Ru3Ir (P63/mmc) by DFT (PBEsol) → resistivity at 300 K 6.9 μΩ cm
SrAg2GaSn (Imm2) by r2SCAN meta-GGA → resistivity at 300 K 37.3 μΩ cm
Zn2Ag4Ca (I4/mmm, tetragonal) by DFT (PBEsol) → resistivity at 300 K 11.0 μΩ cm
NiRuLa (Imma, orthorhombic) by r2SCAN meta-GGA → resistivity at 300 K 33.4 μΩ cm
TaBa2S2Se2 (I4/mmm, tetragonal) by DFT (PBEsol) → resistivity at 300 K 64.9 μΩ cm
antiperovskite La3InO (Pm-3m) by r2SCAN meta-GGA → resistivity at 300 K 25.2 μΩ cm
PdAuNiIn (Pmmm) by DFT (PBEsol) → resistivity at 300 K 10.8 μΩ cm
Mg3Sc (P63/mmc) by r2SCAN meta-GGA → resistivity at 300 K 20.1 μΩ cm
Ru2LaGeSi (I4mm, tetragonal) by r2SCAN meta-GGA → resistivity at 300 K 18.2 μΩ cm
AgCu3Ga2 (P3m1) by DFT (PBEsol) → resistivity at 300 K 7.5 μΩ cm
NbTiSi4 (F222, orthorhombic) by r2SCAN meta-GGA → resistivity at 300 K 11.7 μΩ cm
alpha-AuTi by r2SCAN meta-GGA → resistivity at 300 K 16.1 μΩ cm
CuHf2As4 (P-4m2, tetragonal) by r2SCAN meta-GGA → resistivity at 300 K 14.8 μΩ cm
ZrTiAg2Cu2In2 (P-4m2), on the lattice of ZrTiPd2Cu2In2 by r2SCAN meta-GGA → resistivity at 300 K 21.4 μΩ cm
Ta2ZrN (P4/nmm, tetragonal) by r2SCAN meta-GGA → resistivity at 300 K 33.0 μΩ cm
Al3Ga2RuSc3 (P-62m, hexagonal) by r2SCAN meta-GGA → resistivity at 300 K 25.5 μΩ cm
Ca2YCu3 (P4/mmm) by DFT (PBEsol) (remark: doubtful) → resistivity at 300 K 20.2 μΩ cm
Ni2PdHfGe2 (P4mm, tetragonal), +3% isotropic strain within the (001) plane by DFT (PBEsol) → resistivity at 300 K 62.0 μΩ cm
V3W5 (P4/mmm), on the lattice of Ta3W5 by DFT (PBEsol) → resistivity at 300 K 7.8 μΩ cm
NbTa5N6 (Imm2, orthorhombic) by DFT (PBEsol) → resistivity at 300 K 11.6 μΩ cm
ZnAuRuZr (I-4m2, tetragonal) by DFT (PBEsol) → resistivity at 300 K 14.9 μΩ cm
SrCdSi (P63/mmc), on the lattice of SrAgSi by DFT (PBEsol) → resistivity at 300 K 87.2 μΩ cm
SrMgCu2 (R3m) by DFT (PBEsol) → resistivity at 300 K 13.3 μΩ cm
MAX-phase V2CGa by r2SCAN meta-GGA → resistivity at 300 K 22.0 μΩ cm
CrB-type yttrium monosilicide by DFT (PBEsol) → resistivity at 300 K 22.8 μΩ cm [observed: resistivity 51 μΩ cm (293 K)]
Al4Ni3Ru (Im-3m, cubic) by r2SCAN meta-GGA → resistivity at 300 K 11.5 μΩ cm
Ir2CaSiP (I4mm, tetragonal), lattice fixed to that of CaCo2SiP by r2SCAN meta-GGA → resistivity at 300 K 15.3 μΩ cm
Sn2Pd (Pnnm, orthorhombic) by DFT (PBEsol) → resistivity at 300 K 17.6 μΩ cm
InAg3Ba2 (Cm, monoclinic) by r2SCAN meta-GGA → resistivity at 300 K 71.0 μΩ cm
RhIrW2 (Pmm2, orthorhombic) by DFT (PBEsol) → resistivity at 300 K 11.1 μΩ cm
Ta3Mo (Immm) by r2SCAN meta-GGA → resistivity at 300 K 13.6 μΩ cm
Ca2RuRhGe2 (P-4m2) by DFT (PBEsol) → resistivity at 300 K 43.4 μΩ cm